PbCdSeTe (Pmm2)
functional: GGA-PBE
hole conductivity effective mass (directional harmonic mean): 0.566 m0